First-principles data

Bi2 N1 P1 Zn6 (space group Fm-3m) by r2SCAN → volume 18 Å³ per atom
Mg1 Se1 Te2 Zn2 (space group P3m1) by r2SCAN → lowest optical phonon at the zone centre (negative if imaginary) 40.46 cm⁻¹
La1 N1 O2 Ti1 (space group I212121) by r2SCAN → mean electron mass 1.14 electron masses
ordered HfS0.5Se1.5, freestanding sheet by HSE03 → electron affinity 4.9 eV
Pb3 S2 Se4 Zn3 (space group P-3m1) by HSE12s (remark: doubtful: the gap is so narrow that the bands may be crossed or inverted) → theoretical smallest direct gap 0.981 eV
Ag1 In2 Mn1 Te4 (space group I-42m), biaxially strained by -1.5% in the (001) plane by HSEsol → largest spin moment on one atom 4.370 μB
Ba2Au3P3 (space group Immm) by r2SCAN → density of states within about 0.4 eV of the Fermi level 0.331 states/eV per atom
K1 Li4 Rb3 Te4 (space group I4mm), biaxially strained by -1% in the (001) plane by WC → volume 31 Å³ per atom